First-principles data

* interstitial Pd in amorphous HfO2, charge -1, mean over cells' lowest sites: r2SCAN meta-GGA (remark: this method missed its lab check; a learned potential made the glass; an electronic state is unsure) nearest-neighbor distance of Pd 2.25 Å
* Pd-atom interstitial in amorphous SiCN:H film material with hydrogen concentration of 39 at.%, charge -1, mean over cells' lowest sites: r2SCAN meta-GGA (remark: this method missed its lab check; the glass is a bond-switching model) nearest-neighbor distance of Pd 2.00 Å